First-principles data

According to r²SCAN, rhombohedral Pt in No. 166 has a density of states within about 0.2 eV of the Fermi level of 1.684 states/eV per atom, a mean Fermi velocity of 3.838 10⁵ m/s and an energy relative to the fcc structure of 37.91 meV/atom.
According to GGA-PBEsol, cubic LiCa in No. 221 has an elastic constant C44 of 12.48 GPa, a Poisson's ratio (Hill average) of 0.263, a longitudinal speed of sound in a polycrystal of 4.832 km/s, a transverse speed of sound in a polycrystal of 2.742 km/s and an elastic Debye temperature of 290.2 K.
According to optPBE-vdW, monoclinic Bi4SrBaO12 in No. 12 ((001) biaxial strain, ε = +1.6%) has a mean electron effective mass of 0.42 m_e.
According to HSE, La2TaN3O in Immm (remark: doubtful) has a mean electron effective mass of 0.29 m_e.
At the r2SCAN+D3(BJ) level, CH2N4 in P1 shows a mean electron effective mass of 1.94 m_e.
At the HSE06+D3 level, triclinic Zr2HfS5Te in No. 1 ((001) biaxial strain, ε = +2%) shows a calculated smallest direct gap of 1.969 eV, a hole mass (harmonic mean over directions) of 0.834 m_e, an energy relative to the unstrained cell of 8.621 meV/atom and a mean in-plane stress, positive in tension of 2.668 GPa.
According to r²SCAN, tetragonal ZnCdTe2 in No. 115 (uniaxial strain ε = +2% along [110]) has an onset of strong absorption (10 per μm) of 2.573 eV, a reflectance at 589 nm of 27.48 %, a refractive index at 589 nm of 3.187, an extinction coefficient at 589 nm of 0.215, a refractive index at 193 nm of 1.569 and an extinction coefficient at 193 nm of 2.397.
According to GGA-PBEsol, Ti2NbCo8Al in Fmmm (+1% biaxial strain in the (001) plane) has a density of states within about 0.4 eV of the Fermi level of 1.074 states/eV per atom, an energy relative to the unstrained cell of 2.402 meV/atom and a mean in-plane stress, positive in tension of 3.197 GPa.